Relaxed structures from a DFT study of O on C's site at the threading edge (a-type) dislocation in SiC (P63mc)

They can include metastable forms and reference structures, such as a clean host or a free molecule. Learned potentials proposed many of the starting structures, and made any amorphous part.

The defect in the dipole's cell (C239OSi240, charge +2), relaxed in r2SCAN:
480
Lattice="13.9724 -16.1839 0.0157 16.7774 16.1839 -0.0009 0 0 10.0766" pbc="T T T"
Si 3.012 -3.28 0.006
Si 8.895 -3.338 0.008
Si 9.929 -0.523 0.005
Si 26.534 -0.405 0.015
Si 23.395 -0.296 0.028
Si 4.058 2.114 0.012
Si 7.641 2.107 0.023
Si 9.005 4.928 0.001
Si 21.192 5.168 0.008
Si 16.823 13.038 0.001
Si 13.765 13.075 -0.001
Si 4.806 -0.778 0.077
Si 7.107 -0.805 0.111
C 5.957 -3.484 1.849
O 18.626 -0.089 1.807
C 14.865 -13.964 1.9
C 10.442 -11.254 1.89
C 13.51 -11.271 1.898
C 16.64 -11.3 1.908
C 8.998 -8.61 1.884
C 12.043 -8.607 1.892
C 15.125 -8.577 1.899
C 18.24 -8.538 1.906
C 21.333 -8.508 1.91
C 7.48 -6.027 1.876
C 10.5 -5.971 1.886
C 13.527 -5.903 1.893
C 16.621 -5.818 1.894
C 19.761 -5.672 1.91
C 22.894 -5.704 1.908
C 8.9 -3.372 1.884
C 3.027 -3.278 1.887
C 11.842 -3.226 1.894
C 14.867 -3.159 1.894
C 24.639 -3.068 1.906
C 18.006 -2.982 1.886
C 21.381 -2.814 1.901
C 7.29 -0.758 1.938
C 4.678 -0.687 1.927
C 1.848 -0.497 1.875
C 10.019 -0.543 1.884
C 12.942 -0.453 1.885
C 15.92 -0.389 1.885
C 26.581 -0.414 1.901
C 29.617 -0.448 1.898
C 23.555 -0.309 1.901
C 4.12 2.1 1.898
C 7.505 2.065 1.905
C 10.762 2.22 1.892
C 13.857 2.3 1.879
C 25.53 2.308 1.883
C 28.541 2.25 1.893
C 16.821 2.386 1.86
C 19.748 2.436 1.856
C 22.601 2.439 1.872
C 5.824 4.834 1.894
C 8.974 4.904 1.901
C 12.095 4.983 1.89
C 15.154 5.029 1.881
C 24.196 5.001 1.882
C 18.173 5.058 1.877
C 21.181 5.076 1.88
C 22.72 7.616 1.878
C 10.466 7.695 1.893
C 13.566 7.696 1.887
C 16.622 7.692 1.883
C 19.658 7.661 1.878
C 21.202 10.195 1.874
C 18.185 10.311 1.882
C 12.064 10.391 1.887
C 15.149 10.364 1.885
C 16.829 13.021 1.887
C 13.782 13.057 1.889
Si 13.237 -14.862 2.528
Si 11.939 -12.161 2.526
Si 15.033 -12.18 2.524
Si 10.507 -9.497 2.525
Si 13.573 -9.491 2.526
Si 16.679 -9.481 2.526
Si 19.793 -9.488 2.526
Si 8.997 -6.874 2.523
Si 5.946 -6.844 2.521
Si 12.027 -6.843 2.524
Si 15.093 -6.778 2.524
Si 18.219 -6.685 2.526
Si 21.329 -6.641 2.529
Si 4.452 -4.266 2.514
Si 7.449 -4.309 2.515
Si 10.411 -4.221 2.521
Si 13.394 -4.125 2.522
Si 16.488 -4.021 2.523
Si 26.157 -4.008 2.533
Si 22.972 -3.861 2.533
Si 19.738 -3.782 2.534
Si 5.975 -1.782 2.511
Si 8.717 -1.625 2.521
Si 3.197 -1.514 2.533
Si 11.544 -1.442 2.517
Si 14.498 -1.382 2.509
Si 28.041 -1.351 2.531
Si 17.504 -1.261 2.481
Si 24.978 -1.299 2.531
Si 5.723 0.971 2.471
Si 9.267 1.179 2.504
Si 2.388 1.252 2.506
Si 12.407 1.323 2.51
Si 15.421 1.395 2.507
Si 26.963 1.355 2.528
Si 21.181 1.464 2.539
Si 23.991 1.451 2.52
Si 18.327 1.574 2.488
Si 4.219 3.921 2.502
Si 7.419 3.907 2.501
Si 10.582 4.029 2.51
Si 13.666 4.097 2.512
Si 25.671 4.07 2.523
Si 16.688 4.164 2.51
Si 19.695 4.204 2.517
Si 22.667 4.173 2.522
Si 8.926 6.744 2.515
Si 24.235 6.74 2.522
Si 12.03 6.791 2.516
Si 15.101 6.808 2.517
Si 18.141 6.812 2.518
Si 21.182 6.807 2.522
Si 19.671 9.392 2.52
Si 10.48 9.522 2.516
Si 13.594 9.483 2.517
Si 16.65 9.455 2.519
Si 15.273 12.137 2.519
Si 18.276 12.064 2.521
Si 17.083 14.797 2.516
Si 21.856 -0.948 2.557
C 5.954 -1.875 4.327
C 17.584 -1.311 4.345
C 13.281 -14.868 4.427
C 11.958 -12.171 4.422
C 15.05 -12.184 4.425
C 10.514 -9.507 4.416
C 13.581 -9.498 4.421
C 16.685 -9.484 4.428
C 19.796 -9.503 4.434
C 5.943 -6.853 4.401
C 9 -6.886 4.406
C 12.028 -6.853 4.415
C 15.092 -6.786 4.423
C 18.219 -6.693 4.432
C 21.328 -6.655 4.436
C 4.445 -4.297 4.387
C 7.452 -4.34 4.391
C 10.41 -4.247 4.404
C 13.381 -4.135 4.416
C 16.484 -4.034 4.425
C 26.173 -4.012 4.434
C 22.973 -3.88 4.446
C 19.729 -3.789 4.439
C 8.745 -1.704 4.401
C 3.238 -1.538 4.407
C 11.51 -1.47 4.411
C 14.477 -1.404 4.405
C 28.084 -1.364 4.426
C 25.01 -1.306 4.425
C 21.975 -1.166 4.41
C 5.672 1.054 4.417
C 9.25 1.179 4.421
C 2.425 1.255 4.417
C 12.37 1.311 4.415
C 27.003 1.345 4.422
C 15.392 1.385 4.408
C 24.018 1.426 4.414
C 18.311 1.527 4.376
C 21.167 1.667 4.377
C 4.223 3.929 4.412
C 7.411 3.878 4.415
C 10.571 4.015 4.414
C 13.652 4.08 4.412
C 16.675 4.142 4.406
C 25.681 4.055 4.417
C 19.676 4.218 4.398
C 22.674 4.182 4.403
C 8.921 6.727 4.418
C 24.238 6.736 4.407
C 12.025 6.779 4.416
C 15.096 6.794 4.41
C 18.131 6.804 4.402
C 21.179 6.803 4.4
C 16.653 9.446 4.406
C 19.667 9.38 4.398
C 10.478 9.512 4.421
C 13.598 9.475 4.414
C 15.294 12.127 4.41
C 18.293 12.052 4.4
C 17.13 14.78 4.412
Si 14.896 -13.972 5.049
Si 10.458 -11.264 5.047
Si 13.524 -11.282 5.045
Si 16.645 -11.311 5.041
Si 9.004 -8.616 5.044
Si 12.046 -8.618 5.044
Si 15.122 -8.593 5.043
Si 18.239 -8.563 5.045
Si 21.332 -8.534 5.047
Si 7.477 -6.044 5.042
Si 10.493 -5.989 5.043
Si 13.514 -5.919 5.042
Si 16.605 -5.851 5.043
Si 19.763 -5.72 5.044
Si 5.951 -3.532 5.046
Si 8.888 -3.429 5.048
Si 3.052 -3.293 5.034
Si 11.808 -3.247 5.041
Si 14.835 -3.183 5.041
Si 17.995 -3.08 5.036
Si 4.789 -0.71 5.002
Si 12.862 -0.464 5.047
Si 15.804 -0.36 5.049
Si 7.486 2.02 5.037
Si 4.118 2.111 5.024
Si 10.729 2.215 5.037
Si 28.578 2.24 5.05
Si 13.807 2.299 5.041
Si 5.821 4.815 5.031
Si 8.961 4.877 5.027
Si 12.077 4.975 5.034
Si 15.135 5.03 5.038
Si 24.216 5.004 5.046
Si 18.155 5.078 5.041
Si 21.189 5.087 5.036
Si 22.722 7.616 5.041
Si 10.464 7.679 5.034
Si 13.563 7.693 5.036
Si 16.619 7.697 5.037
Si 19.656 7.662 5.038
Si 21.2 10.184 5.039
Si 18.194 10.308 5.036
Si 12.076 10.386 5.038
Si 15.161 10.362 5.037
Si 16.863 13.013 5.036
Si 13.819 13.053 5.036
Si 22.903 -5.735 5.052
Si 24.672 -3.065 5.054
Si 21.413 -2.887 5.074
Si 7.258 -1.025 5.097
Si 9.942 -0.561 5.063
Si 1.925 -0.508 5.058
Si 29.679 -0.456 5.056
Si 26.637 -0.42 5.051
Si 23.577 -0.308 5.05
Si 18.585 -0.088 5.135
Si 25.561 2.292 5.054
Si 16.777 2.405 5.051
Si 22.655 2.45 5.059
Si 19.733 2.507 5.061
C 14.881 -13.965 6.943
C 10.45 -11.25 6.932
C 13.515 -11.269 6.935
C 16.637 -11.3 6.937
C 9.006 -8.59 6.924
C 12.043 -8.598 6.93
C 15.12 -8.58 6.936
C 18.238 -8.56 6.944
C 21.334 -8.527 6.946
C 7.483 -6.011 6.916
C 10.491 -5.953 6.924
C 13.517 -5.897 6.931
C 16.611 -5.838 6.939
C 19.753 -5.717 6.945
C 5.952 -3.507 6.907
C 8.865 -3.357 6.914
C 3.044 -3.29 6.903
C 11.805 -3.221 6.924
C 14.848 -3.163 6.928
C 17.993 -3.057 6.934
C 24.613 -3.057 6.949
C 5.132 -0.788 6.875
C 6.766 -0.811 6.89
C 2.047 -0.512 6.939
C 9.793 -0.549 6.94
C 12.85 -0.464 6.929
C 29.697 -0.454 6.942
C 15.89 -0.406 6.921
C 26.624 -0.419 6.939
C 18.921 -0.31 6.896
C 23.579 -0.331 6.926
C 4.117 2.118 6.927
C 7.579 2.096 6.936
C 10.783 2.235 6.932
C 28.56 2.247 6.938
C 13.863 2.299 6.929
C 25.537 2.301 6.937
C 16.86 2.363 6.929
C 19.741 2.55 6.915
C 22.64 2.527 6.914
C 5.833 4.81 6.933
C 8.99 4.913 6.923
C 12.103 4.993 6.925
C 15.163 5.031 6.924
C 24.212 5.039 6.923
C 18.164 5.099 6.917
C 21.185 5.149 6.903
C 10.468 7.698 6.929
C 13.569 7.705 6.926
C 16.62 7.713 6.919
C 19.652 7.692 6.913
C 22.725 7.652 6.916
C 21.199 10.209 6.912
C 18.188 10.324 6.915
C 12.061 10.401 6.931
C 15.154 10.377 6.924
C 16.857 13.025 6.919
C 13.793 13.063 6.924
C 22.881 -5.71 6.952
C 21.305 -2.84 6.971
Si 4.579 -2.498 7.546
Si 16.533 -13.106 7.57
Si 13.374 -13.047 7.569
Si 12 -10.37 7.566
Si 15.09 -10.386 7.565
Si 18.232 -10.42 7.567
Si 8.972 -10.323 7.567
Si 7.49 -7.724 7.563
Si 10.522 -7.709 7.564
Si 13.567 -7.691 7.563
Si 16.661 -7.665 7.564
Si 19.777 -7.596 7.567
Si 22.877 -7.57 7.571
Si 5.957 -5.191 7.563
Si 8.958 -5.103 7.567
Si 11.959 -5.008 7.561
Si 15.014 -4.967 7.56
Si 18.127 -4.883 7.558
Si 24.501 -4.856 7.569
Si 21.313 -4.756 7.573
Si 7.337 -2.55 7.569
Si 10.233 -2.332 7.563
Si 13.237 -2.257 7.558
Si 16.308 -2.204 7.552
Si 26.278 -2.189 7.57
Si 19.505 -2.075 7.552
Si 23.102 -2.071 7.576
Si 3.763 0.341 7.567
Si 8.075 0.34 7.586
Si 0.577 0.446 7.561
Si 11.208 0.458 7.568
Si 14.255 0.525 7.563
Si 25.194 0.541 7.574
Si 28.234 0.48 7.572
Si 17.252 0.614 7.572
Si 22.351 0.832 7.564
Si 20.126 0.874 7.551
Si 5.839 2.936 7.57
Si 9.112 3.102 7.557
Si 12.258 3.204 7.559
Si 27.095 3.173 7.57
Si 15.301 3.266 7.561
Si 24.147 3.314 7.572
Si 18.254 3.381 7.566
Si 21.206 3.463 7.557
Si 7.386 5.789 7.554
Si 10.513 5.875 7.554
Si 13.609 5.924 7.556
Si 22.722 5.942 7.563
Si 16.645 5.968 7.558
Si 19.666 5.982 7.56
Si 21.193 8.499 7.559
Si 12.024 8.604 7.555
Si 15.104 8.609 7.556
Si 18.149 8.584 7.557
Si 19.732 11.151 7.556
Si 13.646 11.285 7.555
Si 16.713 11.257 7.555
Si 18.432 13.898 7.555
Si 15.396 13.958 7.555
C 8.956 -10.321 9.449
C 7.491 -7.711 9.443
C 5.961 -5.16 9.434
C 8.976 -5.085 9.449
C 4.523 -2.483 9.428
C 7.397 -2.506 9.435
C 3.574 0.372 9.435
C 8.278 0.381 9.442
C 0.476 0.461 9.444
C 11.329 0.48 9.448
C 14.368 0.534 9.449
C 15.352 3.269 9.442
C 24.103 3.308 9.441
C 18.297 3.367 9.433
C 21.203 3.495 9.425
C 16.661 5.964 9.444
C 19.669 5.989 9.439
C 22.721 5.952 9.44
C 21.197 8.507 9.44
C 15.104 8.612 9.449
C 18.146 8.586 9.444
C 19.719 11.155 9.445
C 16.696 11.265 9.449
C 18.38 13.91 9.446
C 15.346 13.966 9.45
C 16.504 -13.093 9.473
C 13.335 -13.036 9.463
C 11.985 -10.361 9.458
C 15.08 -10.374 9.466
C 18.234 -10.413 9.474
C 10.522 -7.701 9.452
C 13.569 -7.677 9.46
C 16.666 -7.649 9.466
C 19.777 -7.572 9.475
C 22.878 -7.557 9.475
C 11.978 -4.989 9.456
C 15.033 -4.946 9.458
C 18.14 -4.854 9.463
C 24.486 -4.849 9.469
C 21.312 -4.737 9.48
C 10.289 -2.305 9.452
C 13.293 -2.235 9.455
C 16.357 -2.176 9.453
C 26.226 -2.184 9.469
C 23.045 -2.076 9.476
C 19.533 -2.033 9.499
C 28.147 0.49 9.463
C 17.42 0.597 9.451
C 25.058 0.551 9.463
C 20.408 0.85 9.47
C 22.041 0.826 9.454
C 5.847 2.899 9.468
C 9.151 3.12 9.464
C 12.307 3.216 9.454
C 27.053 3.183 9.454
C 7.39 5.798 9.461
C 10.529 5.887 9.458
C 13.628 5.929 9.45
C 12.025 8.61 9.453
C 13.628 11.292 9.451
Si 19.084 -0.252 10.031
Si 14.831 -13.959 10.087
Si 13.494 -11.262 10.085
Si 16.62 -11.294 10.088
Si 10.431 -11.24 10.084
Si 8.998 -8.582 10.082
Si 12.037 -8.592 10.082
Si 15.114 -8.574 10.082
Si 18.236 -8.554 10.085
Si 21.335 -8.518 10.088
Si 7.482 -5.988 10.081
Si 10.497 -5.946 10.082
Si 13.523 -5.888 10.079
Si 16.616 -5.829 10.075
Si 19.755 -5.714 10.086
Si 22.89 -5.712 10.085
Si 5.952 -3.442 10.064
Si 11.836 -3.204 10.082
Si 14.87 -3.151 10.074
Si 18.003 -3.048 10.064
Si 24.6 -3.049 10.088
Si 21.344 -2.876 10.086
Si 1.915 -0.499 10.069
Si 12.93 -0.447 10.076
Si 15.963 -0.394 10.065
Si 29.616 -0.442 10.089
Si 10.831 2.25 10.078
Si 13.908 2.316 10.07
Si 25.49 2.314 10.083
Si 28.512 2.256 10.085
Si 16.908 2.391 10.058
Si 19.82 2.544 10.066
Si 22.581 2.51 10.084
Si 5.832 4.811 10.071
Si 12.121 5.007 10.074
Si 15.181 5.049 10.072
Si 24.195 5.039 10.083
Si 18.189 5.107 10.076
Si 10.477 7.706 10.073
Si 13.575 7.716 10.073
Si 16.626 7.72 10.076
Si 19.658 7.708 10.078
Si 22.729 7.664 10.079
Si 21.204 10.231 10.078
Si 18.179 10.332 10.077
Si 12.058 10.409 10.071
Si 15.146 10.387 10.075

The defect in the dipole's cell (C239OSi240), relaxed in r2SCAN:
480
Lattice="13.9724 -16.1839 0.0157 16.7774 16.1839 -0.0009 0 0 10.0766" pbc="T T T"
Si 19.751 -5.722 0.016
Si 3.005 -3.276 0.005
Si 8.898 -3.329 0.009
Si 11.846 -3.199 0.008
Si 18.024 -3.049 0.01
Si 24.575 -3.048 0.014
Si 21.304 -2.871 0.019
Si 9.939 -0.521 0.006
Si 16.009 -0.393 0.008
Si 26.509 -0.408 0.016
Si 23.364 -0.301 0.04
Si 4.054 2.111 0.011
Si 7.654 2.104 0.023
Si 16.811 13.04 0.001
Si 13.748 13.075 -0.001
Si 4.799 -0.776 0.077
Si 7.103 -0.799 0.11
Si 19.128 -0.274 0.089
C 5.952 -3.48 1.849
C 14.85 -13.967 1.9
C 10.432 -11.252 1.888
C 13.499 -11.277 1.897
C 16.634 -11.309 1.908
C 8.999 -8.597 1.882
C 12.037 -8.607 1.892
C 15.116 -8.59 1.9
C 18.237 -8.553 1.907
C 21.334 -8.521 1.911
C 7.481 -6.014 1.876
C 10.498 -5.963 1.887
C 13.524 -5.908 1.895
C 16.61 -5.845 1.899
C 19.758 -5.694 1.915
C 22.884 -5.708 1.91
C 8.897 -3.36 1.885
C 3.018 -3.273 1.887
C 11.841 -3.225 1.896
C 14.869 -3.171 1.898
C 17.989 -3.056 1.905
C 24.619 -3.069 1.908
C 21.352 -2.801 1.913
C 7.275 -0.752 1.939
C 4.666 -0.69 1.925
C 1.834 -0.497 1.875
C 10.017 -0.54 1.884
C 12.946 -0.458 1.888
C 15.932 -0.406 1.891
C 26.554 -0.416 1.903
C 29.598 -0.448 1.898
C 23.508 -0.311 1.913
C 18.871 -0.172 1.893
C 4.116 2.095 1.897
C 7.517 2.064 1.905
C 10.784 2.22 1.893
C 28.52 2.249 1.892
C 13.889 2.294 1.882
C 25.507 2.311 1.881
C 16.868 2.385 1.866
C 19.78 2.516 1.881
C 22.595 2.479 1.884
C 5.826 4.823 1.894
C 8.983 4.897 1.901
C 12.11 4.979 1.89
C 15.17 5.027 1.881
C 24.198 5.022 1.874
C 18.176 5.079 1.871
C 21.188 5.121 1.875
C 22.724 7.64 1.876
C 10.468 7.69 1.893
C 13.569 7.696 1.887
C 16.619 7.703 1.881
C 19.654 7.68 1.877
C 21.198 10.207 1.874
C 18.177 10.321 1.882
C 12.057 10.391 1.889
C 15.141 10.369 1.885
C 16.817 13.025 1.887
C 13.767 13.058 1.889
Si 13.216 -14.863 2.526
Si 11.925 -12.164 2.524
Si 15.024 -12.183 2.523
Si 10.502 -9.493 2.523
Si 13.567 -9.495 2.525
Si 16.675 -9.487 2.526
Si 19.793 -9.495 2.526
Si 8.999 -6.862 2.522
Si 5.946 -6.825 2.52
Si 12.026 -6.839 2.524
Si 15.091 -6.787 2.525
Si 18.215 -6.693 2.528
Si 21.321 -6.646 2.531
Si 4.445 -4.257 2.515
Si 7.449 -4.297 2.515
Si 10.412 -4.211 2.522
Si 13.4 -4.122 2.524
Si 16.494 -4.037 2.526
Si 26.134 -4.004 2.534
Si 19.709 -3.784 2.542
Si 22.939 -3.849 2.542
Si 5.964 -1.781 2.511
Si 8.712 -1.612 2.522
Si 3.185 -1.511 2.533
Si 11.552 -1.437 2.52
Si 14.527 -1.382 2.515
Si 17.61 -1.265 2.509
Si 24.927 -1.298 2.535
Si 28.013 -1.35 2.531
Si 5.735 0.96 2.467
Si 9.295 1.187 2.505
Si 2.377 1.252 2.504
Si 12.445 1.318 2.511
Si 15.482 1.373 2.504
Si 23.957 1.446 2.508
Si 26.933 1.352 2.524
Si 18.405 1.487 2.474
Si 21.169 1.482 2.495
Si 4.218 3.915 2.5
Si 7.428 3.902 2.5
Si 10.599 4.025 2.509
Si 13.69 4.084 2.511
Si 16.71 4.139 2.505
Si 25.656 4.073 2.518
Si 19.703 4.243 2.508
Si 22.663 4.211 2.511
Si 8.929 6.738 2.515
Si 12.035 6.785 2.516
Si 15.105 6.8 2.515
Si 18.137 6.821 2.514
Si 21.183 6.837 2.519
Si 24.236 6.758 2.517
Si 19.664 9.406 2.519
Si 10.469 9.521 2.518
Si 13.586 9.482 2.517
Si 16.641 9.46 2.518
Si 15.257 12.141 2.518
Si 18.265 12.071 2.52
Si 17.065 14.801 2.516
Si 21.757 -0.898 2.641
C 5.949 -1.868 4.328
O 21.168 1.913 4.342
C 13.252 -14.868 4.426
C 11.94 -12.173 4.42
C 15.038 -12.188 4.424
C 10.505 -9.505 4.414
C 13.572 -9.503 4.421
C 16.679 -9.492 4.429
C 19.795 -9.511 4.435
C 9 -6.874 4.405
C 12.023 -6.853 4.416
C 5.943 -6.832 4.4
C 15.085 -6.796 4.426
C 18.214 -6.706 4.436
C 21.323 -6.666 4.438
C 4.439 -4.284 4.387
C 7.45 -4.327 4.391
C 10.408 -4.238 4.405
C 13.378 -4.138 4.419
C 16.474 -4.049 4.43
C 26.155 -4.007 4.436
C 19.715 -3.804 4.448
C 8.741 -1.69 4.402
C 3.226 -1.533 4.407
C 11.516 -1.464 4.415
C 14.488 -1.403 4.413
C 28.049 -1.358 4.427
C 17.55 -1.306 4.407
C 24.94 -1.293 4.43
C 5.667 1.048 4.414
C 9.27 1.183 4.422
C 2.409 1.256 4.416
C 12.403 1.307 4.417
C 26.952 1.344 4.419
C 15.454 1.361 4.409
C 23.914 1.43 4.404
C 18.435 1.51 4.389
C 4.219 3.924 4.411
C 7.418 3.875 4.415
C 10.586 4.011 4.414
C 13.674 4.068 4.411
C 16.703 4.126 4.404
C 25.66 4.058 4.414
C 22.672 4.233 4.396
C 19.684 4.27 4.393
C 8.924 6.72 4.419
C 12.032 6.771 4.416
C 15.103 6.789 4.41
C 18.129 6.822 4.4
C 21.18 6.84 4.397
C 24.238 6.76 4.404
C 19.661 9.398 4.397
C 10.477 9.501 4.423
C 13.593 9.475 4.415
C 16.646 9.455 4.406
C 15.28 12.134 4.411
C 18.282 12.062 4.4
C 17.11 14.786 4.412
C 22.956 -3.899 4.452
C 21.764 -1.107 4.475
Si 14.876 -13.973 5.047
Si 10.442 -11.265 5.044
Si 13.511 -11.285 5.043
Si 16.639 -11.314 5.04
Si 9.002 -8.602 5.043
Si 12.04 -8.617 5.043
Si 15.117 -8.596 5.044
Si 18.237 -8.564 5.046
Si 21.333 -8.535 5.047
Si 7.478 -6.03 5.042
Si 10.494 -5.979 5.043
Si 13.514 -5.918 5.044
Si 16.603 -5.852 5.047
Si 19.757 -5.712 5.046
Si 5.948 -3.523 5.046
Si 8.888 -3.416 5.048
Si 3.042 -3.286 5.034
Si 11.814 -3.241 5.042
Si 14.84 -3.18 5.042
Si 17.974 -3.065 5.048
Si 4.782 -0.706 5.001
Si 12.895 -0.474 5.046
Si 15.894 -0.413 5.041
Si 26.581 -0.426 5.05
Si 23.442 -0.334 5.046
Si 18.863 -0.199 5.026
Si 7.509 2.024 5.038
Si 4.113 2.11 5.021
Si 10.763 2.212 5.037
Si 28.542 2.237 5.047
Si 13.866 2.277 5.038
Si 25.504 2.289 5.048
Si 16.859 2.362 5.043
Si 22.636 2.533 5.034
Si 19.73 2.58 5.036
Si 5.824 4.812 5.03
Si 8.974 4.873 5.027
Si 12.1 4.964 5.032
Si 15.159 5.011 5.034
Si 24.212 5.033 5.043
Si 18.154 5.092 5.038
Si 21.184 5.131 5.037
Si 22.722 7.638 5.039
Si 10.469 7.672 5.033
Si 13.568 7.687 5.035
Si 16.615 7.702 5.035
Si 19.649 7.68 5.037
Si 21.195 10.197 5.039
Si 18.185 10.317 5.035
Si 12.065 10.386 5.037
Si 15.151 10.365 5.036
Si 16.847 13.018 5.036
Si 13.796 13.055 5.036
Si 22.898 -5.734 5.05
Si 24.634 -3.068 5.053
Si 21.396 -2.865 5.061
Si 7.254 -1.009 5.094
Si 9.954 -0.559 5.064
Si 1.909 -0.506 5.057
Si 29.65 -0.456 5.055
C 14.866 -13.968 6.941
C 10.438 -11.251 6.929
C 13.504 -11.273 6.933
C 16.63 -11.306 6.936
C 9.004 -8.582 6.922
C 12.038 -8.599 6.93
C 15.115 -8.588 6.937
C 18.236 -8.57 6.945
C 21.335 -8.538 6.947
C 7.483 -6 6.916
C 10.491 -5.948 6.925
C 13.516 -5.9 6.933
C 16.609 -5.849 6.943
C 19.751 -5.729 6.948
C 5.95 -3.5 6.907
C 3.037 -3.283 6.904
C 8.865 -3.348 6.914
C 11.808 -3.219 6.926
C 14.852 -3.168 6.933
C 17.992 -3.073 6.946
C 5.126 -0.785 6.875
C 6.766 -0.807 6.889
C 2.034 -0.511 6.938
C 9.8 -0.546 6.941
C 12.863 -0.467 6.932
C 29.679 -0.453 6.942
C 15.901 -0.419 6.924
C 26.602 -0.422 6.939
C 18.935 -0.325 6.887
C 23.559 -0.337 6.926
C 4.11 2.115 6.925
C 7.589 2.094 6.935
C 10.802 2.231 6.932
C 28.539 2.244 6.935
C 13.888 2.288 6.927
C 16.889 2.348 6.922
C 25.512 2.296 6.931
C 22.613 2.531 6.876
C 19.778 2.552 6.876
C 5.834 4.803 6.932
C 8.999 4.906 6.923
C 12.117 4.985 6.925
C 15.176 5.023 6.921
C 24.206 5.049 6.92
C 18.172 5.101 6.915
C 21.187 5.168 6.903
C 10.472 7.689 6.929
C 13.573 7.701 6.926
C 16.62 7.716 6.919
C 19.65 7.704 6.911
C 22.725 7.667 6.914
C 21.196 10.22 6.912
C 18.182 10.332 6.915
C 12.056 10.398 6.931
C 15.148 10.38 6.924
C 16.846 13.029 6.919
C 13.78 13.064 6.925
C 22.879 -5.722 6.953
C 24.6 -3.061 6.952
C 21.308 -2.861 6.968
Si 4.575 -2.494 7.546
Si 13.356 -13.051 7.567
Si 16.524 -13.109 7.569
Si 11.991 -10.37 7.564
Si 15.083 -10.39 7.565
Si 18.231 -10.425 7.567
Si 8.966 -10.316 7.565
Si 7.49 -7.713 7.562
Si 10.521 -7.703 7.564
Si 13.566 -7.691 7.564
Si 16.661 -7.668 7.566
Si 19.778 -7.598 7.568
Si 22.878 -7.574 7.571
Si 5.955 -5.183 7.563
Si 8.96 -5.094 7.567
Si 11.964 -5.004 7.562
Si 15.019 -4.966 7.564
Si 18.129 -4.884 7.566
Si 24.489 -4.86 7.571
Si 21.309 -4.754 7.576
Si 7.337 -2.543 7.569
Si 10.241 -2.328 7.564
Si 13.251 -2.257 7.561
Si 16.322 -2.204 7.563
Si 26.255 -2.195 7.57
Si 19.504 -2.074 7.566
Si 23.072 -2.081 7.58
Si 3.754 0.341 7.566
Si 8.084 0.339 7.586
Si 0.56 0.444 7.56
Si 11.231 0.453 7.568
Si 14.292 0.506 7.564
Si 25.161 0.528 7.572
Si 28.209 0.475 7.57
Si 17.296 0.577 7.561
Si 22.331 0.827 7.558
Si 20.114 0.859 7.56
Si 5.843 2.932 7.569
Si 9.131 3.097 7.557
Si 12.288 3.192 7.557
Si 15.335 3.246 7.558
Si 27.072 3.169 7.565
Si 24.126 3.316 7.556
Si 18.272 3.367 7.554
Si 21.2 3.477 7.56
Si 7.392 5.784 7.553
Si 10.526 5.867 7.553
Si 13.623 5.914 7.554
Si 16.651 5.963 7.557
Si 19.663 5.991 7.56
Si 22.719 5.957 7.562
Si 21.19 8.509 7.558
Si 12.025 8.599 7.555
Si 15.102 8.608 7.556
Si 18.144 8.589 7.556
Si 19.726 11.157 7.556
Si 13.635 11.284 7.555
Si 16.704 11.26 7.555
Si 18.421 13.9 7.555
Si 15.38 13.957 7.554
C 8.954 -10.312 9.445
C 7.492 -7.699 9.442
C 5.959 -5.153 9.434
C 8.976 -5.077 9.449
C 4.518 -2.481 9.428
C 7.394 -2.502 9.436
C 3.564 0.369 9.434
C 8.279 0.378 9.442
C 11.337 0.477 9.449
C 17.434 0.6 9.435
C 22.044 0.846 9.449
C 20.403 0.867 9.445
C 15.375 3.265 9.441
C 24.093 3.317 9.43
C 18.315 3.369 9.425
C 21.205 3.515 9.421
C 13.638 5.926 9.449
C 16.667 5.968 9.441
C 19.669 6.004 9.436
C 22.722 5.97 9.437
C 21.196 8.519 9.439
C 15.103 8.615 9.448
C 18.142 8.595 9.443
C 19.713 11.161 9.445
C 16.689 11.269 9.449
C 18.372 13.911 9.446
C 15.334 13.966 9.449
C 14.435 -15.726 9.459
C 16.495 -13.1 9.472
C 13.321 -13.04 9.462
C 11.977 -10.362 9.456
C 15.073 -10.382 9.466
C 18.231 -10.426 9.474
C 10.522 -7.695 9.451
C 13.567 -7.68 9.461
C 16.664 -7.662 9.467
C 19.776 -7.588 9.476
C 22.879 -7.568 9.476
C 11.98 -4.987 9.457
C 15.035 -4.952 9.462
C 18.14 -4.872 9.469
C 24.478 -4.852 9.472
C 21.309 -4.75 9.486
C 10.291 -2.303 9.453
C 13.3 -2.239 9.458
C 16.372 -2.186 9.464
C 26.211 -2.186 9.47
C 19.556 -2.058 9.484
C 23.028 -2.078 9.481
C 14.381 0.528 9.452
C 28.13 0.487 9.462
C 25.041 0.55 9.465
C 5.847 2.891 9.467
C 9.163 3.114 9.464
C 12.327 3.21 9.454
C 27.037 3.183 9.451
C 7.394 5.786 9.461
C 10.538 5.879 9.458
C 12.025 8.607 9.454
C 13.62 11.292 9.451
Si 14.818 -13.962 10.086
Si 13.486 -11.265 10.084
Si 16.615 -11.3 10.087
Si 10.422 -11.24 10.081
Si 8.998 -8.574 10.08
Si 12.035 -8.59 10.082
Si 15.113 -8.579 10.083
Si 18.236 -8.562 10.085
Si 21.335 -8.526 10.089
Si 7.483 -5.977 10.081
Si 10.501 -5.938 10.082
Si 13.529 -5.887 10.082
Si 16.62 -5.835 10.082
Si 22.877 -5.714 10.089
Si 5.95 -3.436 10.064
Si 14.889 -3.148 10.084
Si 1.904 -0.499 10.069
Si 12.953 -0.447 10.081
Si 29.598 -0.443 10.089
Si 10.855 2.245 10.078
Si 13.941 2.303 10.072
Si 25.469 2.31 10.077
Si 28.494 2.253 10.083
Si 16.939 2.36 10.062
Si 19.829 2.541 10.08
Si 22.571 2.523 10.084
Si 5.834 4.804 10.071
Si 9.014 4.921 10.077
Si 12.136 4.998 10.074
Si 15.194 5.035 10.071
Si 24.19 5.048 10.075
Si 18.194 5.103 10.071
Si 21.191 5.183 10.081
Si 10.477 7.7 10.073
Si 13.576 7.711 10.073
Si 16.624 7.72 10.074
Si 19.654 7.716 10.077
Si 22.729 7.678 10.078
Si 21.2 10.24 10.077
Si 18.172 10.337 10.077
Si 12.047 10.408 10.073
Si 15.137 10.387 10.074
